First-principles data

Compound; Case; Functional; TS distance between the two H atoms that become bonded [Å]; TS bond length of the B–H bond that is cleaved [Å]; TS bond length of the N–H bond that is cleaved [Å]; Lower bound on the imaginary vibrational wavenumber of the transition state [cm⁻¹]
otherwise bare GaN(101̄0); reaction H* + H* → H2(g) (recombinative desorption) at two bonded surface atoms (B-H and N-H), 1.32 nm² cell; r2SCAN+rVV10; 0.97; 1.46; 1.46; 1352